Compound & Symmetry & Theory & Result \\
\hline
MnFe2Ni3 & P4/mmm & DFT-PBEsol & ΔH_f 0.08 eV per atom \\
BeCuGaSe₃ & No. 8 & SevenNet-0+D3(BJ) (machine-learned potential) & cell volume per atom 20.0 Å³/atom \\